{"formula": "C26H10N4", "sg": "P-1, No. 2", "case": "at 8 GPa", "xc": "HSE06+D3(BJ)", "calculated smallest direct gap [eV]": 0.764}